Calculated properties

crystal & case & theory & remark & lower bound for the base-10 logarithm of the ratio of uptake rates on clean, unterminated Si versus Al$_2$O$_3$ at 400 °C & lower bound for the base-10 logarithm of the ratio of uptake rates on clean, unterminated Si versus Al$_2$O$_3$ at 500 °C & lower bound for the base-10 logarithm of the ratio of uptake rates on clean, unterminated Si versus Al$_2$O$_3$ at 600 °C & upper bound on log10 of the ratio of the uptake rate on bare Si to that on Al$_2$O$_3$ at 400 °C & upper bound on log10 of the ratio of the uptake rate on bare Si to that on Al$_2$O$_3$ at 500 °C & upper bound on log10 of the ratio of the uptake rate on bare Si to that on Al$_2$O$_3$ at 600 °C \\
\hline
bare Si(100)-p(2x2) slab with buckled dimers compared with an amorphous Al$_2$O$_3$ slab terminated by 7.2 OH per nm² & initial uptake of PCl3 with no inhibitor, at 10 Pa precursor & transition-state theory on optB88-vdW//r2SCAN+rVV10 (no better than guessing on published processes) & r2SCAN+rVV10 missed its lab check on sticking probabilities; first steps on ideal surfaces, not a film's selectivity; one patch of a glass that a learned potential made; the limits are for a further step that takes 1 s or no time; the slab has a lower form; this approach missed its lab check on selectivity; uptake on Al2O3 may be too low; uptake on bare Si may be too high & 0.0 & 0.0 & 0.0 & 5.6 & 5.5 & 5.3 \\